Task: estimate the DFT-LDA result for a neutral N vacancy (next to 3 Al and 3 Sc) in Sc3InAl2N6 (space group C2/m) (36-atom cell, from the pure elements) (remark: doubtful: it includes the strain energy of another functional's geometry).
Answer: E_form 4.37 eV

Task: estimate the r²SCAN result for the point defect In_Cd (site 1 of 3) in trigonal MgCd₃Hg₂Te₆ (space group #156) (1 out of 9) (remark: doubtful).
Answer: ΔE_sub 0.81 eV

Q: What does AM05 give for the point defect Zr_Ni (8-fold site) in rhombohedral Ti₃Ni₄ (space group #148) (dopant: Zr, 12.5%)?
A: The DOS within ~0.4 eV of EF is 1.093 states/eV per atom.

Q: What does PET-OMat-S (machine-learned potential) give for monoclinic MgSc₅CuNi₅ (space group #8)?
A: The bulk modulus K is 99 GPa.

Q: What does GGA-PBEsol give for a (100) film of Fe2Pd3Ni (about 12 Å thick ({112} on the underlying tetragonal axes), with Ru for the outermost Fe)?
A: The WF is 4.51 eV.

Q: What does GGA-PBEsol give for orthorhombic Ti₂TaAl₉ (space group #69)?
A: The DOS within ~0.4 eV of EF is 0.357 states/eV per atom.

Q: What does LDA (VWN) give for cubic ScCu₂Al (space group #225)?
A: The calculated Eg is 0.00 eV.

Q: What does r2SCAN+rVV10 give for triclinic Na₂H₄NiSe₂O₁₀ (space group #2)?
A: The maximum atom-resolved spin moment is 1.719 Bohr magnetons.

Q: What does GGA-PBEsol give for the neutral point defect Kᵢ in monoclinic KCu₃Se₂ (space group #12) (36-atom supercell, referenced to the pure elements)?
A: The E_form is 1.73 eV.

Q: What does HSE give for monoclinic MgPb₄Se₅(100) (space group #12) (film thickness 12.2 Å)?
A: The γ_surf is 0.32 J/m2.

Q: What does r²SCAN give for orthorhombic NbAu (space group #67)?
A: The DOS within ~0.4 eV of EF is 0.609 states/eV per atom.

Task: estimate the SevenNet-0+D3(BJ) (machine-learned potential) result for the neutral point defect Va_Zn (site 3 of 3) in monoclinic KNaZn₃O₄ (space group #8) (27-atom supercell, referenced to the pure elements).
Answer: E_form 4.31 eV

Q: What does r²SCAN give for the (110) surface of Fe3AlSi2 (space group P4/mmm) (7.8 Å film)?
A: The DOS within ~0.2 eV of EF is 0.566 states/eV per atom, the DOS spin polarization near EF is -31.77 % and the maximum atom-resolved spin moment is 2.240 Bohr magnetons.

Task: estimate the r²SCAN result for monoclinic TiPt₅ (space group #10).
Answer: DOS within ~0.4 eV of EF 0.771 states/eV per atom

Q: What does r²SCAN give for the neutral point defect Va_Al in cubic RuAl₁₂ (space group #204) (26-atom cell, Al-rich growth conditions)?
A: The E_form is 0.99 eV.

Q: What does DFT-LDA give for the point defect Pd_Au in monoclinic Ba₄SrAu (space group #11) (1 out of 4) (remark: doubtful: it includes the strain energy of another functional's geometry)?
A: The ΔE_sub is -0.13 eV.

Q: What does HSE give for the (110) surface of Sr2Zr3O8 (space group C2/m) (16.9 Å film)?
A: The mean nearest-neighbor separation is 2.096 Å, the z_max − z_min of the slab's atomic positions is 15.44 Å and the minimum nearest-neighbour distance is 1.863 Å.

Q: What does rVV10 give for the point defect Ga_Sn in trigonal TaSn₂S₄Se₂ (space group #164) (1 out of 8)?
A: The ΔE_sub is 0.08 eV.

Task: estimate the r²SCAN result for orthorhombic CrCoB(110) (space group #69) (film thickness 5.3 Å) (remark: doubtful).
Answer: DOS within ~0.2 eV of EF 0.642 states/eV per atom and DOS spin polarization near EF -0.21 %

Q: What does HSE03 give for the (010) surface of Ni5Si (space group Pmmn) (10.9 Å film)?
A: The calculated Eg is 0.00 eV.

Task: estimate the HSE result for tetragonal Sc₂CoSi₂(100) (space group #127) (film thickness 12.2 Å).
Answer: calculated Eg 0.00 eV

Q: What does r²SCAN give for Zn3In2Ge3N8 (space group Pm)?
A: The cell parameter a is 5.754 Å, the unit-cell edge length b is 3.235 Å and the c is 10.69 Å.

Task: estimate the HSE result for hexagonal Nb₄AuAlC₂(112̄0) (space group #187) (film thickness 7.8 Å).
Answer: DOS within ~0.2 eV of EF 0.376 states/eV per atom

Task: estimate the DFT-LDA result for hexagonal HfTaNb₄N₆ (space group #187).
Answer: DOS within ~0.4 eV of EF 0.237 states/eV per atom